Computed values

When surface decomposition of NbF$_2$* to NbF* + F* on the Si termination of NbSi$_2$(10$\bar{1}$2) is calculated with harmonic transition-state theory on r²SCAN+rVV10//rev-vdW-DF2 (remark: the same calculation in rev-vdW-DF2 missed its lab check on barriers; the saddle has no imaginary mode on a rigid slab), the log10 of the backward rate constant in s⁻¹ (300 °C, per site at unit coverages) is 4.4.